Computed values

Within r²SCAN+rVV10, 3R-ZrCl2 is found to have a cohesive energy E_coh of 4.91 eV/atom. Within r²SCAN+rVV10, CsMnBr3 in P6_3/mmc is found to have a cohesive energy E_coh of 3.36 eV/atom. Within DFT-r2SCAN, orthorhombic I in Cmce is found to have a cohesive energy E_coh of 1.26 eV/atom. In the lab, I (Cmce) shows a cohesive energy of 1.105 eV per atom (298 K, heat of atomization at 25 C). Zn2MoO4(TeO3) in P2_1 was studied in DFT-r2SCAN, where its cohesive energy E_coh equals 4.47 eV/atom. Cu2NiSn in Fm-3m was studied in DFT-r2SCAN, where its cohesive energy E_coh equals 3.85 eV/atom. olivine-type LiMgPO4 was studied in DFT-r2SCAN, where its cohesive energy E_coh equals 5.35 eV/atom. Within r²SCAN+rVV10, KBO2 in R-3c is found to have a cohesive energy E_coh of 5.73 eV/atom. Within RPA, Ni2NbAl in Fm-3m (on the r2SCAN structure) is found to have a cohesive energy E_coh of 5.09 eV/atom. matlockite-type SrClF in P4/nmm was studied in r²SCAN+rVV10, where its cohesive energy E_coh equals 5.06 eV/atom. Within DFT-r2SCAN, FeB-type YPt in Pnma is found to have a cohesive energy E_coh of 6.25 eV/atom. Within DFT-r2SCAN, beta-PbO2 in P4_2/mnm is found to have a cohesive energy E_coh of 3.80 eV/atom. Experimentally, it has a cohesive energy of 232 kcal/mol. Within RPA, FeB-type ZrSi (on the r2SCAN structure) is found to have a cohesive energy E_coh of 6.13 eV/atom. Within DFT-r2SCAN, Ag3PO4 in P-43n is found to have a cohesive energy E_coh of 4.14 eV/atom. Within DFT-r2SCAN, layered LiCoO2 is found to have a cohesive energy E_coh of 4.75 eV/atom. B2 CsBr was studied in DFT-r2SCAN, where its cohesive energy E_coh equals 3.03 eV/atom. In experiments on it, the cohesive energy is 3.05 eV per atom (from formation heats). Within diffusion Monte Carlo, calcite-type MgCO3 (on the r2SCAN structure) is found to have a cohesive energy E_coh of 5.71 eV/atom. Measurements on MgCO3 (R-3c) find a cohesive energy of 2707.7 kJ/mol (enthalpy of atomisation at 298 K). Within RPA, Hg2SO4 in P2/c (on the r2SCAN+rVV10 structure) is found to have a cohesive energy E_coh of 2.93 eV/atom. gurimite (Ba3V2O8) was studied in DFT-r2SCAN, where its cohesive energy E_coh equals 6.08 eV/atom. Within DFT-r2SCAN, monoclinic LaVO4 is found to have a cohesive energy E_coh of 6.59 eV/atom. Within r²SCAN+rVV10, CsTa3O6(SeO3)2 in P-3m1 is found to have a cohesive energy E_coh of 5.99 eV/atom. B33 ZrNi in Cmcm was studied in DFT-r2SCAN, where its cohesive energy E_coh equals 5.63 eV/atom. When it is measured, the cohesive energy is 5.88 eV per atom (B33 (CrB type)). Within r²SCAN+rVV10, hexagonal TaB2 is found to have a cohesive energy E_coh of 7.68 eV/atom. In experiments on TaB2 (P6/mmm), the cohesive energy is 7.37 eV per atom (hexagonal, atomization energy from thermochemical data at 298 K). alpha-BeH2 in Ibam was studied in DFT-r2SCAN, where its cohesive energy E_coh equals 2.91 eV/atom. Ba2B6O9(OH)4 in P2_1 was studied in DFT-r2SCAN, where its cohesive energy E_coh equals 5.94 eV/atom. Within r²SCAN+rVV10, cubic Ba2YTaO6 is found to have a cohesive energy E_coh of 6.97 eV/atom. Within DFT-r2SCAN, wolframite InTaO4 is found to have a cohesive energy E_coh of 6.22 eV/atom. Within r²SCAN+rVV10, LuPd3 in Pm-3m is found to have a cohesive energy E_coh of 5.41 eV/atom. InPS4 in I-4 was studied in DFT-r2SCAN, where its cohesive energy E_coh equals 3.41 eV/atom. Within DFT-r2SCAN, Pb2O3 in P2_1/c is found to have a cohesive energy E_coh of 3.93 eV/atom. C14 Laves phase NbFe2 in P6_3/mmc was studied in DFT-r2SCAN, where its cohesive energy E_coh equals 5.27 eV/atom. B27-TiB was studied in DFT-r2SCAN, where its cohesive energy E_coh equals 6.33 eV/atom. Experiment gives it a cohesive energy of 279 kcal/mol (298 K). hexagonal CrH in P63/mmc was studied in r²SCAN+rVV10, where its cohesive energy E_coh equals 3.01 eV/atom.